We ran HISS on P on Si's site near the interface of SiO2 on Si(001) (3.7 Å into the Si from interface 1) (remark: one site in one model; shallow levels aren't counted) and found that its equilibrium charge state for any Fermi level position in the Si gap is 1 e.

When the gas-phase dissociation SiF2Br2 → SiFBr2 + F is calculated with ωB97M-V//ωB97X-D3(BJ) (remark: not checked against measurements), the BDE(0 K) is 6.64 eV.